DFT results

At the vdW-DF-cx level, a tetragonal Sc2ZrIn(100) slab (I4/mmm) (t_film = 10.9 Å) shows a N(E) within ~0.2 eV of EF of 1.650 states/eV per atom. According to hybrid DFT (HSE06), tetragonal V2Pt3 (I4/mmm) has a N(E) within ~0.2 eV of EF of 0.462 states/eV per atom. According to r2SCAN+SOC, a rhombohedral Y2InP(11-20) slab (R-3m) (t_film = 3.9 Å) (remark: doubtful) has a N(E) within ~0.2 eV of EF of 0.672 states/eV per atom. At the HSEsol level, SrPdAl3 (I4mm) shows a N(E) within ~0.2 eV of EF of 0.374 states/eV per atom.